compound & space group & case & theory & largest atomic spin magnetic moment [μB] \\
\hline
CdCl2-type manganese dichloride & No. 166 & in the unit cell of CdCl$_{2}$ & LDA+U & 4.628 \\